DFT (PBEsol) gives ordered HgS0.75Te0.125Se0.125 in Pm, No. 6 a ΔE_mix vs. Pmn21 Hg4S3Se and Pmn21 Hg4S3Te of 1.381 meV/atom.